Within GGA-PBE, a substitutional phosphorus impurity at the oxygen site in α-Al₂O₃ [R3̄c] (1 in 24) is found to have a M_tot per cell of 1 μB and a largest local magnetic moment (spin contribution) of 0.295 μB. Within GGA-PBE, an Al₅Co₂(100) slab [C2/m] (4.2 Å film) is found to have an average nearest-neighbor distance ⟨d_NN⟩ of 2.576 Å, a separation of the film's two opposite outermost atomic planes of 3.756 Å and a shortest interatomic distance of 2.553 Å. Within GGA-PBEsol, AlGa₂P₃ [Imm2] is found to have a computed band gap of 1.5 eV. Within SevenNet-0 (machine-learned potential), a NbTa₂N₃(101̄0) slab [P6̄2m] (9.0 Å film) is found to have a surface energy of 1.9 J m⁻². GeBiInTe₄ [R3m] was studied in rVV10, where its a-axis lattice constant equals 4.390 Å, its lattice parameter c equals 40.99 Å, its density equals 6.604 g/cm3, its average nearest-neighbor distance ⟨d_NN⟩ equals 3.033 Å and its average spacing between adjacent layers equals 13.66 Å. Within LDA, neutral antisite manganese on the nickel sublattice in NiMnP [P6̄2m] (27-atom cell, from the pure elements) (remark: doubtful: it includes the strain energy of another functional's geometry) is found to have a ΔE_f of -0.2 eV. a Ni₂Co(0001) slab [P3̄m1] (18.0 Å film) was studied in GGA-PBEsol, where its total magnetic moment per atom equals 1.0 Bohr magnetons per atom. A (110) film of CuAl (about 10 Å thick) was studied in r²SCAN, where its density of states N(E) averaged over approximately E_F ± 0.2 eV equals 0.304 states/eV per atom.